Calculated properties

With SevenNet-l3i5 (machine-learned potential), we obtain for Cd3 Te7 Zn4 (space group Cm) a volume of 32.4 Å³/atom.
With optB88-vdW, we obtain for Nb5W4Mo (space group P4/mmm) a calculated band gap of 0.00 eV.
With r2SCAN, we obtain for Nb1 Ta1 (space group Cmmm) a volume of 18.0 Å³/atom.
Calculations on C6H6O7 (space group P212121) (at 1 GPa) with optB86b-vdW yield a calculated smallest direct gap of 4.374 eV.